Formula; Space group; System; measured; Theory; Result
Sr3MgO4; Pm-3m, #221; -; -; SevenNet-l3i5+D3(BJ) (machine-learned potential); "G_Hill 60.94 GPa; Hill Young's modulus E_H 150.2 GPa; Poisson's ratio (Voigt–Reuss–Hill average) 0.232; longitudinal wave speed c_L in a polycrystal 6.119 km/s; transverse wave speed c_T in a polycrystalline solid 3.613 km/s; elastic-constant Debye temperature T_D 476.8 K"
alpha-CsCl; -; -; shear modulus = 10 GPa, Young's modulus = 25 GPa (cubic, polycrystal, 293 K), C11 = 36.6 GPa (cubic, single crystal, 298 K), C12 = 8.82 GPa (CsCl type, single crystal, 298 K), C44 = 8.04 GPa (CsCl type, single crystal, 298 K); LDA; "G_Hill 14.27 GPa; Hill Young's modulus E_H 35.98 GPa; stiffness matrix element C11 44.60 GPa; stiffness matrix element C12 15.27 GPa; stiffness matrix element C44 14.02 GPa"
hexagonal CdTe; -; -; CdTe (F-43m): shear modulus = 14.2 GPa, Young's modulus = 37.3 GPa; LDA; "G_Hill 14.69 GPa; Hill Young's modulus E_H 39.86 GPa; stiffness matrix element C11 67.01 GPa; stiffness matrix element C12 38.73 GPa; stiffness matrix element C13 31.96 GPa"
CdInGaTe4; I-4, #82; -; -; PET-OMAD-S (machine-learned potential); "G_Hill 16.66 GPa; Hill Young's modulus E_H 41.45 GPa; stiffness matrix element C11 38.44 GPa; stiffness matrix element C12 18.74 GPa; stiffness matrix element C13 21.05 GPa; stiffness matrix element C33 46.01 GPa"
ZrPtSi; F-43m; -; -; PBEsol; "G_Hill 67.88 GPa; Hill Young's modulus E_H 179.6 GPa; stiffness matrix element C11 241.4 GPa; stiffness matrix element C12 132.8 GPa; stiffness matrix element C44 78.76 GPa"
Heusler YPd2Sn; -; -; -; PET-OMAD-S (machine-learned potential); "G_Hill 27.09 GPa; Hill Young's modulus E_H 75.38 GPa; stiffness matrix element C11 142.7 GPa; stiffness matrix element C12 101.8 GPa; stiffness matrix element C44 32.73 GPa; Poisson's ratio (Voigt–Reuss–Hill average) 0.391"
delafossite CuInO2; -; -; -; PBE; "G_Hill 35.91 GPa; Hill Young's modulus E_H 97.95 GPa; stiffness matrix element C11 163.1 GPa; stiffness matrix element C12 68.38 GPa; stiffness matrix element C13 92.72 GPa"
ordered AlP0.5Sb0.5; P-4m2, #115; -; -; PET-OMAD-S (machine-learned potential); "G_Hill 33.17 GPa; Hill Young's modulus E_H 85.01 GPa; stiffness matrix element C11 116.0 GPa; stiffness matrix element C12 30.32 GPa; stiffness matrix element C13 48.90 GPa; stiffness matrix element C33 95.70 GPa"
AlB3N4; Cm, #8; -; -; PET-OMAD-S (machine-learned potential); "G_Hill 212.7 GPa; Hill Young's modulus E_H 516.1 GPa; frequency of the highest optical mode at Γ in the computed cell 1047 1/cm; ΔH_mix relative to AlN (P63mc) and BN (P63mc) 289.4 meV/atom; Poisson's ratio (Voigt–Reuss–Hill average) 0.213; hardness (Vickers, empirical estimate) 32.12 GPa"
CdHgS2; P-4m2; -; -; PET-OMAD-S (machine-learned potential); "G_Hill 15.75 GPa; Hill Young's modulus E_H 43.41 GPa; frequency of the highest optical mode at Γ in the computed cell 277.2 1/cm; ΔH_mix relative to HgS (F-43m) and CdS (F-43m) 2.921 meV/atom; Poisson's ratio (Voigt–Reuss–Hill average) 0.378; longitudinal wave speed c_L in a polycrystal 3.581 km/s"
Sc3TiN4; Pm-3m, #221; -; -; PBEsol; "G_Hill 183.3 GPa; Hill Young's modulus E_H 436.0 GPa; frequency of the highest optical mode at Γ in the computed cell 569.2 1/cm; ΔH_mix relative to TiN (Fm-3m) and ScN (Fm-3m) 11.78 meV/atom; Poisson's ratio (Voigt–Reuss–Hill average) 0.189; longitudinal wave speed c_L in a polycrystal 10.13 km/s"
half-Heusler NbRuSb; -; -; -; PET-OMAD-S (machine-learned potential); "G_Hill 61.12 GPa; Hill Young's modulus E_H 163.5 GPa; stiffness matrix element C11 251.5 GPa; stiffness matrix element C12 125.4 GPa; stiffness matrix element C44 59.87 GPa; Poisson's ratio (Voigt–Reuss–Hill average) 0.337"
rock-salt TiC; Fm-3m; -; shear modulus = 184 GPa, Young's modulus = 430 GPa (rocksalt), C11 = 500 GPa (NaCl structure), C12 = 113 GPa (NaCl structure), C44 = 175 GPa (NaCl structure), Poisson's ratio = 0.19 (ceramic, 298 K, hot-pressed, pulse echo overlap); PET-OMAD-S (machine-learned potential); "G_Hill 157.2 GPa; Hill Young's modulus E_H 396.6 GPa; stiffness matrix element C11 543.1 GPa; stiffness matrix element C12 143.8 GPa; stiffness matrix element C44 133.9 GPa; Poisson's ratio (Voigt–Reuss–Hill average) 0.261"
LiF; Fm-3m, #225; external pressure of 10 GPa; "LiF (Fm-3m) at ambient pressure: C11 = 111.2 GPa (single crystal, 300 K, adiabatic); LiF (NaCl type, Fm-3m) at ambient pressure: C12 = 47.67 GPa (single crystal, 298 K), C44 = 63.64 GPa (single crystal, 298 K); LiF (cubic, Fm-3m) at ambient pressure: Young's modulus = 116 GPa (293 K, polycrystal average from single-crystal data); LiF (rock salt, Fm-3m) at ambient pressure: shear modulus = 48.46 GPa (297 K, adiabatic, Hill average from single-crystal constants, resonance)"; PBE; "G_Hill 67.53 GPa; Hill Young's modulus E_H 167.3 GPa; stiffness matrix element C11 191.7 GPa; stiffness matrix element C12 64.25 GPa; stiffness matrix element C44 70.19 GPa"
WZ InP; -; -; InP (F-43m): shear modulus = 33 GPa, Young's modulus = 89 GPa; PET-OMAD-S (machine-learned potential); "G_Hill 30.12 GPa; Hill Young's modulus E_H 78.01 GPa; stiffness matrix element C11 106.1 GPa; stiffness matrix element C12 47.44 GPa; stiffness matrix element C13 36.36 GPa; stiffness matrix element C33 118.1 GPa"
B1 KBr; -; -; shear modulus = 7.2 GPa (rocksalt), Young's modulus = 26.9 GPa (cubic, single crystal), C11 = 35 GPa (single crystal, 298 K, adiabatic), C12 = 5.8 GPa (cubic, single crystal, 298 K), C44 = 5.05 GPa (adiabatic); PET-OMAD-S (machine-learned potential); "G_Hill 7.85 GPa; Hill Young's modulus E_H 20.02 GPa; stiffness matrix element C11 34.97 GPa; stiffness matrix element C12 4.85 GPa; stiffness matrix element C44 4.91 GPa; frequency of the highest optical mode at Γ in the computed cell 117.0 1/cm"
ordered GaAs0.75Sb0.25; P3m1, #156; -; -; PET-OMAD-S (machine-learned potential); "G_Hill 32.89 GPa; Hill Young's modulus E_H 83.09 GPa; stiffness matrix element C11 103.8 GPa; stiffness matrix element C12 40.05 GPa; stiffness matrix element C13 27.83 GPa; stiffness matrix element C33 127.3 GPa"
hexagonal diamond Si; P6_3/mmc, #194; ε_biax = -3% in the (10-10) plane; unstrained Si (Fd-3m): shear modulus = 66.2 GPa, Young's modulus = 169 GPa (along cantilever length), Poisson's ratio = 0.28 (298 K), longitudinal speed of sound = 8.95 km/s (298 K, isotropic average from elastic moduli); PBEsol; "G_Hill 55.23 GPa; Hill Young's modulus E_H 142.0 GPa; strain-induced change in total energy 24.75 meV/atom; mean in-plane stress (negative in compression) -6.572 GPa; Poisson's ratio (Voigt–Reuss–Hill average) 0.286; longitudinal wave speed c_L in a polycrystal 8.694 km/s"
zinc-blende CdS; -; external pressure of 2 GPa; CdS (hexagonal, P63mc) at ambient pressure: shear modulus = 15 GPa (293 K, polycrystal average from single-crystal data), Young's modulus = 42 GPa (polycrystal, 293 K), Poisson's ratio = 0.38 (polycrystal, 293 K); PET-OMAD-S (machine-learned potential); "G_Hill 15.03 GPa; Hill Young's modulus E_H 42.04 GPa; stiffness matrix element C11 79.53 GPa; stiffness matrix element C12 63.71 GPa; stiffness matrix element C44 23.07 GPa; Poisson's ratio (Voigt–Reuss–Hill average) 0.398"
Sc4Se3N; Pm-3m; -; -; PET-OMAD-S (machine-learned potential); "G_Hill 59.83 GPa; Hill Young's modulus E_H 150.4 GPa; frequency of the highest optical mode at Γ in the computed cell 327.8 1/cm; Poisson's ratio (Voigt–Reuss–Hill average) 0.257; longitudinal wave speed c_L in a polycrystal 6.005 km/s; transverse wave speed c_T in a polycrystalline solid 3.434 km/s"
TiNbMo2; Fm-3m, #225; -; -; MACE-MPA-0 (machine-learned potential); "G_Hill 36.36 GPa; Hill Young's modulus E_H 102.3 GPa; stiffness matrix element C11 317.0 GPa; stiffness matrix element C12 114.7 GPa; stiffness matrix element C44 15.26 GPa; Poisson's ratio (Voigt–Reuss–Hill average) 0.406"
rock-salt SrS; Fm-3m, #225; external pressure of 6 GPa; -; PBEsol; "G_Hill 40.82 GPa; Hill Young's modulus E_H 104.3 GPa; stiffness matrix element C11 185.5 GPa; stiffness matrix element C12 24.37 GPa; stiffness matrix element C44 24.94 GPa"
SrZn2As2; P-3m1; -; -; PBEsol; "G_Hill 33.08 GPa; Hill Young's modulus E_H 84.06 GPa; stiffness matrix element C11 123.5 GPa; stiffness matrix element C12 33.16 GPa; stiffness matrix element C13 32.30 GPa"
ZB GaAs; -; -; shear modulus = 47 GPa (polycrystal, 298 K), Young's modulus = 117 GPa, C11 = 118 GPa (cubic, single crystal, 298 K), C12 = 53.8 GPa (zincblende, 300 K, recommended value), C44 = 59.44 GPa (β-ZnS type, single crystal, 298 K); PBEsol; "G_Hill 42.90 GPa; Hill Young's modulus E_H 106.6 GPa; stiffness matrix element C11 108.8 GPa; stiffness matrix element C12 49.30 GPa; stiffness matrix element C44 54.80 GPa; frequency of the highest optical mode at Γ in the computed cell 262.3 1/cm"